1. N occupying the oxygen site in a-Ga₂O₃, mean over sites, EF = E_CBM, vs. ½N₂ and ½O₂: HISS (remark: a learned potential made the glass; not checked against measurements, and a related check on crystals missed) formation energy (charge +1) 6.96 eV, formation energy (charge -1) 2.91 eV
2. CH₂CH adsorbed on the Al/Sc-terminated Al₃Sc(111) surface: RPBE//rev-vdW-DF2 (remark: the same calculation in rev-vdW-DF2 missed its lab check) formation energy (against CH4(g) and H2(g)) 2.79 eV
3. Ru(101̄1) with adsorbed Ru(CH₃CH): RPBE//rev-vdW-DF2 (remark: the same calculation in rev-vdW-DF2 missed its lab check) formation energy (against Ru(s), CH4(g) and H2(g)) 2.43 eV
4. Co(iPr-amd) adsorbed on Co/Si-terminated CoSi2(110), iPr-amd: N,N'-diisopropylacetamidinate: RPBE//rev-vdW-DF2 (remark: the same calculation in rev-vdW-DF2 missed its lab check) formation energy (against Co(s), CH4(g), NH3(g) and H2(g)) 7.59 eV
5. peroxide center from intrinsic hole trapping (q = +2) in amorphous indium-gallium-zinc oxide with a metal atom ratio of 3:1:2, average over VBM sites, EF at the CBM, referenced to the pristine film: HISS (remark: a learned potential made the glass; not checked against measurements, and a related check on crystals missed) formation energy (charge +2) 3.39 eV
6. CH₂OH adsorbed on the Al/Rh-terminated RhAl(110) surface: RPBE//rev-vdW-DF2 (remark: the same calculation in rev-vdW-DF2 missed its lab check) formation energy (against CH4(g), H2O(g) and H2(g)) 1.75 eV
7. cyclo[C(C)CHCHCHCH] adsorbed on Rh(211): RPBE//rev-vdW-DF2 (remark: the same calculation in rev-vdW-DF2 missed its lab check) formation energy (against CH4(g) and H2(g)) 7.31 eV
8. Mo(110) with adsorbed OSiO: rev-vdW-DF2 (remark: this method missed its lab check) formation energy (against H2O(g), SiH4(g) and H2(g)) -3.30 eV
9. SiH3SiH2 adsorbed on Si-terminated TaSi2(10-12): rev-vdW-DF2 (remark: this method missed its lab check) formation energy (against SiH4(g) and H2(g)) -1.40 eV
10. substitutional N on the O site in amorphous In-Zn-O (In:Zn = 2:1), O site with original O–In bond lengths of 2.13, 2.17, 2.18 and 2.24 Å, EF at the CBM, referenced to ½N₂ and ½O₂: DD-PBE0 (remark: a learned potential made the glass; not checked against measurements, and a related check on crystals missed; one site in one model) formation energy (charge +1) 5.00 eV, formation energy (charge -1) 4.15 eV
11. Ta(N(CH3)2)3(NH2) adsorbed on N-terminated ε-TaN(10-11): r2SCAN+rVV10//rev-vdW-DF2 (remark: the same calculation in rev-vdW-DF2 missed its lab check) formation energy (against Ta(s), CH4(g), NH3(g) and H2(g)) 0.47 eV
12. CH₃C(CH₃)NCCH₂* on Si-terminated NiSi₂(111): RPBE//rev-vdW-DF2 (remark: the same calculation in rev-vdW-DF2 missed its lab check) formation energy (against CH4(g), NH3(g) and H2(g)) 6.56 eV
13. interstitial H₂ molecule in a-InGaZnO of composition In:Ga:Zn = 1:4:1, void-adjacent site average, EF = E_CBM, vs. H₂(g): HSE06 (relaxed in HSE06) (remark: a learned potential made the glass; not checked against measurements) formation energy (charge 0, where H2 stays whole) 0.30 eV
14. interstitial O₂ molecule in a-InGaZnO of composition In:Ga:Zn = 5:1:6, void-adjacent site average, EF = E_CBM, vs. O₂(g): HSE06 (relaxed in HSE06) (remark: a learned potential made the glass; not checked against measurements, and a related check on crystals missed; without dispersion) formation energy (charge 0) 1.23 eV, formation energy (charge -1) 0.53 eV
15. Mo/N-terminated β-Mo₂N(001) with adsorbed Mo(NH₂)(HF)F₅: r2SCAN+rVV10//rev-vdW-DF2 (remark: the same calculation in rev-vdW-DF2 missed its lab check; may include the slab's own magnetism; some starts fell apart, so it may be short-lived) formation energy (against Mo(s), HF(g), NH3(g) and H2(g)) -7.09 eV
16. one added water molecule (whole or as two hydroxyls) in amorphous In-Ga-Zn oxide (In:Ga:Zn = 2:1:3), at a site beside a void where it rests at charge 0 as two hydroxyls, with O bonded to Zn at 1.97 Å, Zn at 2.08 Å, In at 2.26 Å, and O bonded to Ga at 1.84 Å, Zn at 2.04 Å, Fermi level at the conduction band minimum, against water vapour: HSE06 (relaxed in HSE06) (remark: a learned potential made the glass; not checked against measurements, and a related check on crystals missed; without dispersion; one site in one model) formation energy (charge 0) -0.76 eV
17. a C vacancy near the interface of SiO2 on the polar faces of 4H-SiC, 0.6 Å into the 4H-SiC from interface 2, the C face, (000-1), of 4H-SiC against SiO2, at a site bonded to 4 Si, Fermi level at the VBM of 4H-SiC, against graphite: HISS (remark: one site in one model; not checked against measurements) formation energy (charge 0) 4.87 eV, formation energy (charge -1) 8.20 eV, formation energy (charge -2) 11.80 eV
18. substitutional N on the O site in amorphous Ga-Zn-O (Ga:Zn = 1:2), n-type limit (EF at the CBM), chemical potentials set by ½N₂ and ½O₂, original first shell of the O site: Ga at 1.82 Å, Zn at 1.92 and 1.99 Å: DD-PBE0 (remark: a learned potential made the glass; not checked against measurements, and a related check on crystals missed; one site in one model) formation energy (charge +1) 6.87 eV, formation energy (charge -1) 3.20 eV
19. V_O near the a-HfO₂/a-In₃GaZn₂O₈ interface, z = 0.5 Å into a-In₃GaZn₂O₈ (z = 0 at interface 1), bonding neighbors: 1 Ga, 1 Hf, 1 Zn, EF = 0 at the a-In₃GaZn₂O₈ VBM, O₂ molecules as chemical potential reference: HISS (remark: one site in one model; not checked against measurements) formation energy (charge +1) 2.42 eV, formation energy (charge 0) 4.09 eV
20. F_i in low-density a-InGaZnO₄ (ρ = 5.24 g/cm³), fluoride site at q = -1, bond lengths F–Zn 2.13 and 2.17 Å, F–In 2.28 Å, EF at the CBM, relative to ½F₂: r²SCAN (remark: a learned potential made the glass; not checked against measurements; one site in one model) formation energy (charge -1) -3.12 eV
21. SiH2N(C(CH3)(NCH3))(CH3) adsorbed on Ni-terminated δ-Ni2Si(100) (axes b < a < c): r2SCAN+rVV10//rev-vdW-DF2 (remark: the same calculation in rev-vdW-DF2 missed its lab check) formation energy (against CH4(g), NH3(g), SiH4(g) and H2(g)) 1.53 eV
22. substitutional N on the O site in amorphous In-Zn-O (In:Zn = 1:3), O site originally coordinated by three In (2.08, 2.11, 2.35 Å) and one Zn (2.15 Å), EF at the CBM, relative to ½N₂ and ½O₂: HISS (remark: a learned potential made the glass; not checked against measurements, and a related check on crystals missed; a single hole may be bound too weakly; one site in one model) formation energy (charge 0) 4.45 eV
23. one extra H2O molecule (intact or dissociated into two OH groups) in amorphous In-Ga-Zn-O (In:Ga:Zn = 2:3:1), at a site beside a void where it rests at charge 0 as two hydroxyls, with O bonded to Ga at 1.85 Å, Ga at 2.09 Å, and O bonded to Ga at 1.91 Å, Zn at 2.09 Å, Fermi level at the conduction band minimum, against water vapour: HSE06 (relaxed in HSE06) (remark: a learned potential made the glass; not checked against measurements, and a related check on crystals missed; without dispersion; one site in one model; the glass itself moved as HSE06 relaxed it) formation energy (charge 0) -0.54 eV
24. Cu(111) with adsorbed CH₃CH(CH₃)NC(CH₃)NC(CH₂)CH₃: rev-vdW-DF2 (remark: this method missed its lab check) formation energy (against CH4(g), NH3(g) and H2(g)) 6.91 eV